Calculated properties

AlGa$_2$AsS$_3$ in Cm | PBEsol | hole mass (harmonic mean over directions) 0.506 m_e | shear modulus (Hill average) 25.00 GPa | Young's modulus (Hill average) 62.36 GPa | highest zone-centre vibration of the computed cell 495.0 cm⁻¹ | Poisson's ratio (Hill average) 0.247 | longitudinal speed of sound in a polycrystal 4.543 km/s